First-principles data

AuBiO<sub>2</sub> (space group C2/m), neutral antisite Bi on the Au sublattice (site 2 of 2), 32-atom cell; vdW-DF-cx (remark: doubtful: the moment doesn't fit the electron count, so bands are partly filled on this k-mesh); total spin magnetic moment of the cell: 1.333 μ_B; largest local spin magnetic moment μ<sub>spin</sub>: 0.631 μ_B
pentaniobium trisilicide (space group Fmmm), Si-site Au (site 2 of 3), 1 in 12; r2SCAN; electronic density of states near the Fermi level (within about 0.4 eV): 0.359 states/eV per atom
Fe<sub>6</sub>SiGe<sub>2</sub> (space group P-62m); PET-OMat-S (machine-learned potential); formation energy per atom: -0.17 eV/atom
ordered Ti<sub>0.75</sub>Hf<sub>0.25</sub> (space group Cmcm); PET-OMat-S (machine-learned potential); atomic volume: 18.6 Å3/atom
ScFeZn<sub>4</sub> (space group F-43m), neutral antisite Zn on the Fe sublattice, 24-atom cell, from the pure elements; PET-OMat-S (machine-learned potential); defect formation enthalpy ΔH<sub>f</sub>: -0.20 eV
Mo2CrIr5 (space group Amm2), neutral Mo vacancy (next to 2 Cr, 8 Ir and 2 Mo), 32-atom cell; r2SCAN; electronic density of states near the Fermi level (within about 0.4 eV): 0.725 states/eV per atom
MoCr<sub>3</sub>Rh<sub>4</sub> (space group I4/mmm); PBEsol (remark: not the ground state); electronic density of states near the Fermi level (within about 0.2 eV): 0.826 states/eV per atom; spin polarisation in the vicinity of the Fermi level: 5.18 %; largest local spin magnetic moment μ<sub>spin</sub>: 0.829 μ_B
MgTiZn<sub>2</sub> (space group P4/mmm), Zn-site Li, 1 in 16; r2SCAN; energy of substitution: 0.74 eV